Calculated properties

| Crystal | Space group | Theory | Result |
|---|---|---|---|
| cubic RhMo₂ | Fm-3m, no. 225 | DFT-PBE | calculated density 9.136 g/cm^3; mean NN distance 2.591 Å; lattice constant a 5.985 Å; mean distance d_avg of the 8 nearest atoms from the Rh site 2.591 Å |
| orthorhombic AuMgP | Pnma, no. 62 | DFT-PBE | calculated density 7.782 g/cm^3; mean NN distance 2.540 Å; lattice constant a 7.193 Å; lattice constant b 3.931 Å; unit-cell edge length c 7.615 Å; mean distance d_avg of the 4 nearest atoms from the Au site 2.608 Å |